PbAuAs (P3m1) by r²SCAN+rVV10 -> cell volume per atom 24.0 Å^3/atom